crystal	symmetry	case	method	remark	result
Pt3NiS4	R3m, rhombohedral	-	rev-vdW-DF2	-	near-Fermi-level density of states (DOS, window half-width ≈ 0.2 eV) 0.574 states/eV per atom
Ga2NP	P-3m1	on the lattice of Al2NP	LDA	-	near-Fermi-level density of states (DOS, window half-width ≈ 0.2 eV) 0.278 states/eV per atom; average Fermi velocity 10.73 10⁵ m/s
InS	Fm-3m, cubic	-	revPBE+D3(BJ)	-	near-Fermi-level density of states (DOS, window half-width ≈ 0.2 eV) 0.483 states/eV per atom; average Fermi velocity 7.803 10⁵ m/s
Fe2Co3Ni3	P-4m2, tetragonal	-	GGA-PBEsol	-	near-Fermi-level density of states (DOS, window half-width ≈ 0.2 eV) 0.760 states/eV per atom; spin polarization around the Fermi energy -53.60 %; maximum local spin moment 2.678 μB
SnSi3Ge4	P3m1	-	GFN1-xTB (tight binding)	-	near-Fermi-level density of states (DOS, window half-width ≈ 0.2 eV) 0.056 states/eV per atom
YGa3N4	Pmmm	on the lattice of YIn3N4	MS2	doubtful	near-Fermi-level density of states (DOS, window half-width ≈ 0.2 eV) 0.129 states/eV per atom
B2 RuGa	-	-	GGA-PBEsol	-	near-Fermi-level density of states (DOS, window half-width ≈ 0.2 eV) 0.894 states/eV per atom; average Fermi velocity 4.820 10⁵ m/s; GH 103.0 GPa; Young's modulus (Voigt–Reuss–Hill average) 268.7 GPa; single-crystal elastic constant C11 330.8 GPa; single-crystal elastic constant C12 176.8 GPa
Sr2Ag2SiGe	Pmm2, orthorhombic	-	GGA-PBE	-	near-Fermi-level density of states (DOS, window half-width ≈ 0.2 eV) 0.374 states/eV per atom
Au2Ge2Te5	P-3m1	-	r²SCAN	doubtful	near-Fermi-level density of states (DOS, window half-width ≈ 0.2 eV) 0.390 states/eV per atom
TlNbGe2	P63mc	-	GGA-PBEsol	-	near-Fermi-level density of states (DOS, window half-width ≈ 0.2 eV) 0.480 states/eV per atom
SnOS	P4/nmm, tetragonal	-	WC	-	near-Fermi-level density of states (DOS, window half-width ≈ 0.2 eV) 0.471 states/eV per atom
Co3NiC2	Pm, monoclinic	+2.4% biaxial strain in the (001) plane, other dimensions held	RPBE	-	near-Fermi-level density of states (DOS, window half-width ≈ 0.2 eV) 0.756 states/eV per atom; strain energy per atom 17.36 meV/atom; average of the two in-plane principal stresses (tension taken as positive) 10.82 GPa
CoNi3Si4	Pm, monoclinic	+4.5% shear strain between [100] and [010]	GGA-PBE	-	near-Fermi-level density of states (DOS, window half-width ≈ 0.2 eV) 0.277 states/eV per atom; strain energy per atom 10.15 meV/atom; shear stress τ 5.946 GPa
NbMo2S3Se3	P3m1, trigonal	-	LAK	-	near-Fermi-level density of states (DOS, window half-width ≈ 0.2 eV) 0.269 states/eV per atom
TiMoN2	P-3m1, trigonal	-	PBE+SOC	doubtful	near-Fermi-level density of states (DOS, window half-width ≈ 0.2 eV) 0.281 states/eV per atom
TiSSe	-	atomically thin sheet, +1.2% biaxial strain in its plane	LDA	-	near-Fermi-level density of states (DOS, window half-width ≈ 0.2 eV) 0.255 states/eV per atom; strain energy per atom 2.085 meV/atom; mean in-plane stress (σxx + σyy)/2 (negative in compression) 0.975 N/m